Calculated properties

[DFT (LDA)] orthorhombic VGaCs₄As₄ in I222, no. 23 (remark: doubtful: it includes the strain energy of another functional's geometry): ΔHf = -0.49 eV per atom
[DFT-PBE] tetragonal SnInAu₉Sb in P4mm, no. 99: ΔHf = -0.02 eV per atom
[DFT-PBEsol] MnFeCoNi in Pmm2 (remark: not the ground state): ΔHf = 0.02 eV per atom
[DFT (LDA)] trigonal Zn₂PBr in P3m1, no. 156: ΔHf = -0.37 eV per atom
[DFT-r2SCAN] trigonal HfSiC₂ in P3m1, no. 156 (remark: doubtful: it includes the strain energy of another functional's geometry): ΔHf = -0.24 eV per atom
[PET-OMat-S (machine-learned potential)] orthorhombic CoFe₂Mn in Imm2, no. 44: ΔHf = 0.04 eV per atom
[DFT (LDA)] trigonal Ge₂Al₂O₅ in P-3m1, no. 164: ΔHf = -2.06 eV per atom
[DFT-PBEsol] Y2PF3 in Cmmm: ΔHf = -2.94 eV per atom
[DFT-PBEsol] hexagonal zirconium nitride (ZrN) in P6₃/mmc, no. 194: ΔHf = -1.92 eV per atom; vs lab value: ZrN (Fm-3m): formation enthalpy -87 kcal/mol (298 K)
[DFT-PBE] orthorhombic NbVTe₅ in Amm2, no. 38: ΔHf = -0.06 eV per atom
[WC] tetragonal Au₃RbBrICl₂ in P4/mmm, no. 123 (remark: doubtful: it includes the strain energy of another functional's geometry): ΔHf = -0.25 eV per atom
[DFT-PBE] SnBi2Te4 in Cccm: ΔHf = -0.15 eV per atom; vs lab value: SnBi2Te4 (R-3m): formation enthalpy -170.5 kJ/mol (298 K, EMF)